{"compound": "MgHfO3", "space_group": "R-3", "system": "(0001) surface", "method": "learned potential, on a structure that it relaxed and DFT didn't", "adsorption energy of F by a learned potential, on a structure that it relaxed and DFT didn't [eV]": 2.17}
{"compound": "CaCdHf2O6", "space_group": "R-3", "system": "(0001) slab", "method": "learned potential, on a structure that it relaxed and DFT didn't", "adsorption energy of F by a learned potential, on a structure that it relaxed and DFT didn't [eV]": 2.38}